First-principles data

[r²SCAN] Mg and Zr co-doped wurtzite Al0.75Sc0.25N (2.08% and 2.08% of cation sites, respectively), σ = 0, Al34Sc12ZrMgN48 SQS (one configuration), lowest path found for P reversal of 48 f.u., no constraint on the path (remark: not checked against measurements): switching barrier = 71.8 meV per formula unit
[r²SCAN] vacancy-compensated Er-doped Pca2₁ HfO2, Er on 6.25% of cation sites and vacancies on 1.56% of O sites, (111) layer under equibiaxial strain of +2%, one Hf30Er2O63 special quasi-random cell, domain-wall-free switching through Pbcm with oxygen displaced across the cation layers (remark: not checked against measurements): switching barrier = 187.3 meV per formula unit, energy of the reversed state relative to the start, with the dopants left in place = -2.5 meV per formula unit, spontaneous polarization (half the charge switched along c) = 71.9 μC/cm²
[GGA-PBEsol] wurtzite GaN with Sr on 12.5% of the cation sites and Ge on 12.5% of the cation sites, stress-free, one quasi-random Ga36Sr6Ge6N48 cell, uniform polarization reversal through the layered hexagonal structure (remark: not checked against measurements): switching barrier = 401.3 meV per formula unit, energy of the reversed state relative to the start, with the dopants left in place = -5.5 meV per formula unit, spontaneous polarization (half the charge switched along c) = 125.7 μC/cm²
[r2SCAN+rVV10] vacancy-compensated Ho-doped Pca2₁ Hf0.5Zr0.5O2, Ho on 6.25% of cation sites and vacancies on 1.56% of O sites, 0 GPa, one Hf15Zr15Ho2O63 quasirandom supercell, spatially uniform +P to −P switching, cross-plane oxygen motion through Pbcm (remark: not checked against measurements): switching barrier = 146.3 meV per formula unit, energy of the reversed state relative to the start, with the dopants left in place = 3.6 meV per formula unit, spontaneous polarization (half the charge switched along c) = 66.4 μC/cm²
[HSE06 on r2SCAN+rVV10 geometries] polar orthorhombic (Pca21) ZrO2 with La on 6.25% of the cation sites and Ta on 6.25% of the cation sites, (001) film with εxx = εyy = 0% in the film plane, one Zr28La2Ta2O64 SQS supercell, homogeneous reversal, former spacer layers carrying the polarization afterwards and former polar layers acting as spacers (remark: not checked against measurements): switching barrier = 26.7 meV per formula unit
[r²SCAN] Ca and Ti co-doped wurtzite AlN (8.33% and 8.33% of cation sites, respectively), (0001) epitaxial film, +3% biaxial strain, alloy modeled by one Al40Ca4Ti4N48 SQS, polarization reversal of 48 formula units along the lowest path found without constraints (remark: not checked against measurements): switching barrier = 58.7 meV per formula unit
[r2SCAN+rVV10] Ti-doped polar orthorhombic HfO2 (Pca2₁) with Ti on 12.5% of cation sites, (111) layer under equibiaxial strain of -2%, one Hf28Ti4O64 special quasi-random cell, domain-wall-free switching through Pbcm with oxygen displaced across the cation layers (remark: not checked against measurements): switching barrier = 117.6 meV per formula unit, energy of the reversed state relative to the start, with the dopants left in place = -3.9 meV per formula unit, spontaneous polarization (half the charge switched along c) = 66.6 μC/cm², spontaneous polarization (normal to the film) = 39.7 μC/cm²
[LDA] Ti-doped polar orthorhombic HfO2 (Pca2₁) with Ti on 6.25% of cation sites, (001) epitaxial film, +2% biaxial strain, alloy modeled by one Hf30Ti2O64 SQS, polarization reversal of 32 formula units along the lowest path found without constraints (remark: not checked against measurements; the path passes a structure below both polar states; its saddle is one of uniform reversal): switching barrier = 10.8 meV per formula unit
[r2SCAN+rVV10] vacancy-compensated Ca-doped Pca2₁ ZrO2, Ca on 6.25% of cation sites and vacancies on 3.12% of O sites, (001) layer under equibiaxial strain of 0%, one Zr30Ca2O62 special quasi-random cell, domain-wall-free switching through Pbcm with oxygen displaced across the cation layers (remark: not checked against measurements; the polar phase is strongly distorted): switching barrier = 161.8 meV per formula unit, energy of the reversed state relative to the start, with the dopants left in place = 10.8 meV per formula unit, spontaneous polarization (half the charge switched along c) = 78.0 μC/cm²
[r²SCAN] wurtzite GaN with Mg on 8.33% of the cation sites and Zr on 8.33% of the cation sites, (0001) film at +2% biaxial strain, one quasi-random Ga40Mg4Zr4N48 cell, uniform polarization reversal through the layered hexagonal structure (remark: not checked against measurements): switching barrier = 342.7 meV per formula unit, energy of the reversed state relative to the start, with the dopants left in place = 1.5 meV per formula unit, spontaneous polarization (half the charge switched along c) = 117.2 μC/cm²
[HSE06 on r2SCAN+rVV10 geometries] Mg and Zr co-doped wurtzite AlN (8.33% and 8.33% of cation sites, respectively), biaxially strained (-1%) (0001) film, single Al40Mg4Zr4N48 SQS, coherent polarization reversal through the layered hexagonal phase (remark: not checked against measurements): switching barrier = 389.2 meV per formula unit
[r2SCAN+rVV10] Li and Sc co-doped wurtzite ZnO (8.33% and 8.33% of cation sites, respectively), 0 GPa, one Zn40Li4Sc4O48 quasirandom supercell, spatially uniform +P to −P switching through P6_3/mmc (remark: not checked against measurements): switching barrier = 48.3 meV per formula unit, energy of the reversed state relative to the start, with the dopants left in place = -1.7 meV per formula unit, spontaneous polarization (half the charge switched along c) = 76.9 μC/cm²
[r²SCAN] polar orthorhombic (Pca21) ZrO2 with La on 6.25% of the cation sites and compensating vacancies on 1.56% of the O sites, (111) film at -1% biaxial strain, one quasi-random Zr30La2O63 cell, uniform polarization reversal through the tetragonal structure (remark: not checked against measurements): switching barrier = 47.7 meV per formula unit, energy of the reversed state relative to the start, with the dopants left in place = 42.1 meV per formula unit, spontaneous polarization (half the charge switched along c) = 44.4 μC/cm²
[HSE06 on r2SCAN+rVV10 geometries] polar orthorhombic (Pca21) HfO2 with La on 6.25% of the cation sites and Ta on 6.25% of the cation sites, (001) epitaxial film, +2% biaxial strain, alloy modeled by one Hf28La2Ta2O64 SQS, polarization reversal of 32 formula units along the lowest path found without constraints (remark: not checked against measurements; the path passes a structure below both polar states): switching barrier = 0.4 meV per formula unit
[HSE06 on r2SCAN+rVV10 geometries] B and Y co-doped wurtzite AlN (4.17% and 4.17% of cation sites, respectively), σ = 0, Al44B2Y2N48 SQS (one configuration), lowest path found for P reversal of 48 f.u., no constraint on the path (remark: not checked against measurements): switching barrier = 72.3 meV per formula unit
[GGA-PBEsol] wurtzite ZnO with Be on 25% of the cation sites, (0001) film at +2% biaxial strain, one quasi-random Zn36Be12O48 cell, uniform polarization reversal through the layered hexagonal structure (remark: not checked against measurements): switching barrier = 181.6 meV per formula unit, energy of the reversed state relative to the start, with the dopants left in place = -2.4 meV per formula unit, spontaneous polarization (half the charge switched along c) = 85.0 μC/cm²
[LDA] polar orthorhombic (Pca21) ZrO2 with Y on 6.25% of the cation sites and W on 3.12% of the cation sites, σ = 0, Zr29Y2WO64 SQS (one configuration), lowest path found for P reversal of 32 f.u., no constraint on the path (remark: not checked against measurements): switching barrier = 23.3 meV per formula unit
[GGA-PBEsol] polar orthorhombic (Pca21) ZrO2 with Zn on 6.25% of the cation sites and W on 6.25% of the cation sites, cell relaxed to zero stress, single Zr28Zn2W2O64 SQS, all units switched together via the tetragonal structure (remark: not checked against measurements): switching barrier = 26.7 meV per formula unit, energy of the reversed state relative to the start, with the dopants left in place = -2.6 meV per formula unit, spontaneous polarization (half the charge switched along c) = 52.6 μC/cm²
[r²SCAN] Zn-doped wurtzite BeO with Zn on 50% of cation sites, σ = 0, Be24Zn24O48 SQS (one configuration), lowest path found for P reversal of 48 f.u., no constraint on the path (remark: not checked against measurements): switching barrier = 52.4 meV per formula unit
[r²SCAN] polar orthorhombic (Pca21) HfO2 with Sc on 12.5% of the cation sites and W on 6.25% of the cation sites, stress-free, one quasi-random Hf26Sc4W2O64 cell, uniform polarization reversal through the tetragonal structure (remark: not checked against measurements; the tetragonal structure is distorted): switching barrier = 50.3 meV per formula unit, energy of the reversed state relative to the start, with the dopants left in place = 0.9 meV per formula unit, spontaneous polarization (half the charge switched along c) = 48.7 μC/cm²
[GGA-PBEsol] polar orthorhombic (Pca21) HfO2 with Ba on 6.25% of the cation sites and Nb on 12.5% of the cation sites, cell relaxed to zero stress, single Hf26Nb4Ba2O64 SQS, all units switched together via the tetragonal structure (remark: not checked against measurements): switching barrier = 45.9 meV per formula unit, energy of the reversed state relative to the start, with the dopants left in place = -20.5 meV per formula unit, spontaneous polarization (half the charge switched along c) = 53.7 μC/cm²
[GGA-PBEsol] Zn and Ti co-doped wurtzite AlN (16.7% and 16.7% of cation sites, respectively), biaxially strained (+2%) (0001) film, single Al32Zn8Ti8N48 SQS, coherent polarization reversal through the layered hexagonal phase (remark: not checked against measurements): switching barrier = 169.2 meV per formula unit, energy of the reversed state relative to the start, with the dopants left in place = -2.5 meV per formula unit, spontaneous polarization (half the charge switched along c) = 117.2 μC/cm²
[r2SCAN+rVV10] vacancy-compensated Ca-doped Pca2₁ Hf0.5Zr0.5O2, Ca on 6.25% of cation sites and vacancies on 3.12% of O sites, (001)-oriented film at 0% epitaxial strain, biaxial, one Hf15Zr15Ca2O62 special quasirandom structure, uniform switching through the t-phase (remark: not checked against measurements): switching barrier = 43.3 meV per formula unit, energy of the reversed state relative to the start, with the dopants left in place = 40.0 meV per formula unit, spontaneous polarization (half the charge switched along c) = 41.8 μC/cm²
[r2SCAN+rVV10] polar o-ZrO2 co-doped with cation-site Y (3.12%) and anion-site H (1.56%), zero stress, single Zr31YO63H SQS cell, homogeneous polarization switching with polar and spacer layers interchanged (remark: not checked against measurements): switching barrier = 44.9 meV per formula unit, energy of the reversed state relative to the start, with the dopants left in place = 11.0 meV per formula unit, spontaneous polarization (half the charge switched along c) = 52.1 μC/cm²